Simulation summary

PBEsol on HSE06 geometries predicts that a substitutional S impurity at the O site in low quartz (silica) (charge +1, spin 1/2, about C1 symmetry, nucleus: O with 2 Si at 1.59 to 1.64 Å, 2.9 Å from the atom with the most spin) has a ¹⁷O A<sub>iso</sub> of -0.61 MHz, an A<sub>dip</sub>(¹⁷O) (A∥ = A<sub>iso</sub> + 2A_dip) of -6.07 MHz, a quadrupolar coupling constant χ of oxygen-17 of -4.95 MHz and a net unpaired spin inside the atomic Voronoi polyhedron of 0.036 electrons.
HSE06 hybrid DFT predicts that In on Hf's site next to a vacancy of O in monoclinic HfO2 (P21/c) (charge 0, spin 1/2, on the O site with 3 Hf at a mean 2.08 Å, about C1 symmetry, nucleus: O with 4 Hf at 2.13 to 2.32 Å, 4.11 Å from the atom with the most spin) (remark: this charge is never the stable one) has a ¹⁷O A<sub>iso</sub> of -14.6 MHz, an A<sub>dip</sub>(¹⁷O) (A∥ = A<sub>iso</sub> + 2A_dip) of -3.96 MHz, a quadrupolar coupling constant χ of oxygen-17 of -0.87 MHz, an EFG asymmetry (V<sub>xx</sub> − V<sub>yy</sub>)/V<sub>zz</sub> of 0.64, a net unpaired spin inside the atomic Voronoi polyhedron of 0.057 electrons and a site-projected net spin of s character (PAW sphere) of 0.002 electrons.